Calculated properties

bare TiN(100), tricarbonyl(trimethylenemethane)ruthenium adsorbed on a full inhibitor layer of isopropanol (bound by iPrOH → C3H7O* + ½ H2; 5.0 per nm²), less one molecule per cell,, 1.78 nm² cell by transition-state theory on optB88-vdW//r2SCAN+rVV10 (remark: not checked against measurements; its electronic state is in doubt; with estimated vibrations) -> log10(k_des/s⁻¹) for molecular desorption at 150 °C 10.1, log10(k_des/s⁻¹) for molecular desorption at 250 °C 11.6, log10(k_des/s⁻¹) for molecular desorption at 350 °C 12.5